The point defect Si_P (next to 1 Al and 3 In) in In3AlP3As [#156] (with 16.7% silicon) was studied in r2SCAN, where its cell parameter a equals 4.109 Å, its lattice constant c equals 13.80 Å, its mean distance between the dopant and its 4 nearest neighbours equals 2.590 Å and its atomic volume change ΔΩ/Ω0 equals 0.929 %.